{"formula": "ALD surface step N2H4* + O* → NH2NH* + OH* on Mo(110) with 10.7 nm⁻² of preadsorbed O", "case": "A = 1.12 nm²", "xc": "r2SCAN+rVV10//rev-vdW-DF2", "remark": "not checked against measurements; the layer has a lower arrangement that the search missed", "ΔE of reaction with adsorbates at infinite separation [eV]": -0.30}
{"formula": "step in which adsorbed CHC(O)CHCC(C)CC and adsorbed O react to give adsorbed CCC(C)CCHC(C)O and adsorbed OH on Ru(10-11)", "xc": "RPBE//rev-vdW-DF2", "remark": "not checked against measurements", "ΔE of reaction with adsorbates at infinite separation [eV]": 0.13}
{"formula": "OH-terminated amorphous SiO2 (4.1 OH nm⁻²)", "case": "reaction O-H* + HfCp(OMe)3 → O-Hf(OMe)3* + CpH (HfCp(OMe)3 = (cyclopentadienyl)trimethoxohafnium), supercell area of 1.45 nm²", "xc": "rev-vdW-DF2//r2SCAN+rVV10", "remark": "not checked against measurements; one patch of a glass that a learned potential made; the reference surface relaxed to a lower form; the slab has a lower form", "reaction energy from the separated reactants to the adsorbed products [eV]": -1.52, "reaction energy to the fully separated products, referenced to the separated reactants [eV]": -0.80, "desorption energy of the gaseous by-product [eV]": 0.72}
{"formula": "decomposition of adsorbed IrCl to Ir and Cl adatoms on Ir(111) precovered with 5.8 × 10¹⁴ I atoms/cm²", "case": "A = 1.03 nm²", "xc": "optB88-vdW//rev-vdW-DF2", "remark": "this method puts whole depositions too far uphill", "ΔE of reaction with adsorbates at infinite separation [eV]": -0.33}
{"formula": "Langmuir–Hinshelwood step cyclo[CH(O)CH2CH2CHCHCH2CH2CH](a) + O(a) → cyclo[CCH2CH2CH(O)CHCH2CH2CH](a) + OH(a) over Rh(211)", "xc": "r2SCAN+rVV10//rev-vdW-DF2", "remark": "not checked against measurements; the slab's lower magnetic state isn't used", "ΔE of reaction with adsorbates at infinite separation [eV]": -0.36}